Calculated properties

Formula  Space group  System  Functional  Remark  Result
Sn2Ge4TeS5  #6  -  MACE-MPA-0 (machine-learned potential)  doubtful: it relaxed to a cell whose proportions differ from the given one's by over 8%  cell volume per atom 26 Å^3/atom
nickel(II) selenide  #136  -  MS0  -  density of states N(E) averaged over approximately EF ± 0.2 eV 0.691 states/eV per atom
barium disilicide  #212  neutral interstitial silver atom (Ag_i), 48-atom cell  HSE06  doubtful: a missing or small moment may come from starting with too little spin, or none  theoretical E_LUMO − E_HOMO 0.000 eV
Sc-Cu-Sn compound ScCu5Sn2  #123  niobium atom occupying a scandium lattice site (NbSc), 1 in 4  r2SCAN  -  a-axis lattice constant 4.226 angstrom; cell length c 6.797 angstrom; doped-site bond distance d_avg, averaged over the 14 nearest neighbours 2.927 angstrom; volumetric strain based on volume per atom -0.921 %
lutetium gold antimonide (Lu3Au3Sb4)  #220  scandium atom occupying a lutetium lattice site (ScLu), 1 in 12  r2SCAN  -  ΔE_sub 0.4 eV
Ba2LaTaO6  R-3  Na substituting for Ta, 1 in 4  HSE06  -  theoretical widest band gap in the vicinity of the Fermi level 2.892 eV; theoretical E_LUMO − E_HOMO 0.000 eV; largest local spin magnetic moment μ_spin 0.501 μ_B
In4NPAs2  #6  cadmium atom occupying an indium lattice site (CdIn) (site 1 of 4), 1 in 16  PET-OMat-S (machine-learned potential)  -  ΔE_sub 0.8 eV
hafnium zirconium tin selenide (Hf2ZrSnSe8)  #156  bismuth atom occupying a tin lattice site (BiSn), 1 in 4  HISS  doubtful  net magnetic moment of the simulation cell (spin only) 0.500 μ_B; largest local spin magnetic moment μ_spin 0.064 μ_B
barium yttrium copper germanide (BaYCu2Ge2)  #164  neutral barium on the yttrium site (BaY), 24-atom cell, from the pure elements  r2SCAN  -  E_form 2.8 eV
manganese gallium selenide (Mn2Ga2Se5)  -  freestanding sheet  PBEsol  not the ground state  density of states N(E) averaged over approximately EF ± 0.4 eV 0.311 states/eV per atom; spin polarization around the Fermi energy -6.05 %; largest local spin magnetic moment μ_spin 4.121 μ_B
TaWAu  P4/nmm  (100) surface, 8.2 Å film  PBEsol  -  γ_surf 2.7 J/m^2
ThOHCl  #166  neutral oxygen monovacancy (VO), 32-atom cell  HSE06+D3(BJ)  -  theoretical widest band gap in the vicinity of the Fermi level 3.338 eV; theoretical E_LUMO − E_HOMO 1.412 eV
HgZn2S2Te  #156  arsenic atom occupying a sulfur lattice site (AsS) (next to 1 Hg and 3 Zn), 1 in 8  r2SCAN  -  theoretical widest band gap in the vicinity of the Fermi level 0.565 eV; theoretical E_LUMO − E_HOMO 0.000 eV
Hf-Ta-Ga compound Hf3Ta2Ga3  #193  -  HSE06  -  density of states N(E) averaged over approximately EF ± 0.4 eV 0.360 states/eV per atom
YMn2PN  Cmcm  (100) surface, 3.6 Å film  r2SCAN+rVV10  -  γ_surf 1.7 J/m^2
Nd2CN2O2  #164  (10-11)-oriented surface, 6.2 Å film  PBEsol  doubtful: the gap is so narrow that the bands may be crossed or inverted  theoretical band gap 0.1 eV
cubic perovskite BaNbO3  #221  zinc atom occupying a niobium lattice site (ZnNb), 1 in 8  r2SCAN  -  ΔE_sub 1.8 eV
Ru-Co-Ni compound RuCoNi  #107  -  HSE03  -  density of states N(E) averaged over approximately EF ± 0.2 eV 0.453 states/eV per atom; spin polarization around the Fermi energy -19.41 %; largest local spin magnetic moment μ_spin 2.141 μ_B
Li4Tl2Al2SeS7  #1  -  r2SCAN  -  conduction-band effective mass 0.44 m_e
Pb3CdSn2S6  P-1  neutral S vacancy (next to 4 Pb and 2 Sn), 36-atom cell, from the pure elements  PET-OMAD-S (machine-learned potential)  -  E_form 1.9 eV
hafnium titanium indium nitride (HfTiInN)  #164  (10-10)-oriented surface, 8.2 Å film  HSE06  -  vacuum work function 3.8 eV
Cr2Co  I4/mmm  neutral Cr-on-Co antisite, 27-atom cell, Co-rich  PBEsol  -  E_form 0.9 eV
NiAs-type AlP  P63/mmc  Ni substituting for Al, 1 in 18  r2SCAN  -  density of states N(E) averaged over approximately EF ± 0.4 eV 0.182 states/eV per atom
L21 MnCo2Sn  -  gallium atom occupying a tin lattice site (GaSn), 25% Ga  rMS-RPBEl  -  density of states N(E) averaged over approximately EF ± 0.4 eV 0.495 states/eV per atom; spin polarization around the Fermi energy 44.97 %; net magnetic moment of the simulation cell (spin only) 19.25 μ_B; largest local spin magnetic moment μ_spin 3.428 μ_B